Formula & Space group & Method & Remark & ΔEf [eV atom⁻¹] \\
\hline
Hf₃Mo₂CrN₆ & P3m1 & DFT-PBE & not the ground state; doubtful: it includes the strain energy of another functional's geometry & -0.84 \\
InGa2As3 & P3m1 & DFT (LDA) & - & -0.25 \\
ordered CdCl₁.₅Br₀.₅ & P3m1 & DFT (LDA) & - & -1.33 \\
ZnGeN₂ & P-6m2 & PBE+D3(BJ) & - & 0.68 \\
LiPbH₃ & Pm-3m & DFT-PBEsol & - & 0.15 \\
Y₂TlP₃ & P-6m2 & DFT (r2SCAN) & doubtful: it includes the strain energy of another functional's geometry & -0.92 \\
LiPtGa₂ & Fm-3m & DFT-PBEsol & - & -0.64 \\
Nb₂SeC & Imm2 & DFT-PBE & doubtful: it includes the strain energy of another functional's geometry & -0.38 \\